r2SCAN+rVV10 predicts that BiSc4Te3 (space group Cmmm) has a reflectivity (450 nm) of 34 %, a reflectivity (550 nm) of 28 %, a reflectivity (633 nm) of 29 % and a reflectivity (650 nm) of 29 %.

HSE06 hybrid DFT predicts that Cu2SrO3 (space group Cmmm) has a calculated smallest valence-to-conduction band separation at the same k-point of 3.52 eV.

r2SCAN meta-GGA predicts that Zn2Cu (space group Cmcm) has a reflectivity (450 nm) of 59 %, a reflectivity (550 nm) of 34 %, a reflectivity (633 nm) of 80 % and a reflectivity (650 nm) of 82 %.

r2SCAN meta-GGA gives CaIrO3 (space group P6322) an elastic constant C11 of 141 GPa, an elastic constant C12 of 90.3 GPa, an elastic constant C13 of 80.1 GPa, an elastic constant C33 of 292 GPa and an elastic constant C44 of 57.8 GPa.